beta-MoGe2 [I4/mmm] | TM | density of states within about 0.2 eV of the Fermi level 0.203 states/eV per atom | mean Fermi velocity 4.167 10⁵ m/s
tetragonal Pd$_{3}$FePt$_{4}$ [P4/mmm], on the lattice of Mn3FePt4 | LAK | density of states within about 0.2 eV of the Fermi level 0.809 states/eV per atom | spin polarisation near the Fermi level -38.15 % | largest spin moment on one atom 3.452 μB
tetragonal Nb$_{5}$Mn$_{4}$Ru [P4/mmm], +1% biaxial strain in the (001) plane | PBEsol (remark: doubtful: the average over energy may be far from the value at the Fermi level itself, and can even change the other way) | density of states within about 0.2 eV of the Fermi level 0.535 states/eV per atom
rhombohedral GeSn$_{6}$C [R3m] | PBEsol | density of states within about 0.2 eV of the Fermi level 0.329 states/eV per atom
hexagonal W$_{2}$TiTe$_{6}$ [P-6m2] | PBEsol | density of states within about 0.2 eV of the Fermi level 0.257 states/eV per atom
rhombohedral MgCu$_{4}$P$_{2}$ [R-3m], -2% uniaxial strain along [11-20] | r2SCAN | density of states within about 0.2 eV of the Fermi level 0.131 states/eV per atom | energy relative to the unstrained cell 1.137 meV/atom | uniaxial stress, positive in tension -1.114 GPa
tetragonal TaMnAl$_{2}$ [P4/mmm], on the lattice of VMnAl2 | LDA | density of states within about 0.2 eV of the Fermi level 0.520 states/eV per atom | spin polarisation near the Fermi level -42.46 % | largest spin moment on one atom 1.730 μB
trigonal GaGeSb [P-3m1] | HSE06 | density of states within about 0.2 eV of the Fermi level 0.037 states/eV per atom
Fe2Co3PdNi2 [Cmmm] | HISS | density of states within about 0.2 eV of the Fermi level 0.227 states/eV per atom | spin polarisation near the Fermi level -32.87 % | largest spin moment on one atom 3.308 μB
hexagonal Sc$_{2}$TiO [P6$_{3}$/mmc], +2% biaxial strain in the (0001) plane | BEEF-vdW | density of states within about 0.2 eV of the Fermi level 0.919 states/eV per atom | energy relative to the unstrained cell 9.307 meV/atom | mean in-plane stress, positive in tension 4.629 GPa
tetragonal La$_{5}$SbBi$_{4}$ [I4/m], +2% uniaxial strain along [001] | r2SCAN | density of states within about 0.2 eV of the Fermi level 0.070 states/eV per atom | energy relative to the unstrained cell 4.966 meV/atom | uniaxial stress, positive in tension 2.119 GPa
cubic Ta$_{6}$PdPt [Pm-3] | HSE06 | density of states within about 0.2 eV of the Fermi level 0.702 states/eV per atom
Zr$_{2}$InN MAX phase, -0.8% biaxial strain in the (0001) plane | HISS | density of states within about 0.2 eV of the Fermi level 0.339 states/eV per atom | energy relative to the unstrained cell 2.207 meV/atom | mean in-plane stress, positive in tension -2.249 GPa
Cr5Ir [P4/mmm], +3% biaxial strain in the (001) plane, other dimensions held | AM05 (remark: doubtful) | density of states within about 0.2 eV of the Fermi level 0.970 states/eV per atom
trigonal Ce$_{2}$GeCl$_{2}$ [P-3m1], at 8 GPa | rev-vdW-DF2 | density of states within about 0.2 eV of the Fermi level 2.508 states/eV per atom | spin polarisation near the Fermi level 84.24 % | largest spin moment on one atom 0.762 μB
Ru7Pt [Fmm2], +1% uniaxial strain along [010] | WC | density of states within about 0.2 eV of the Fermi level 0.903 states/eV per atom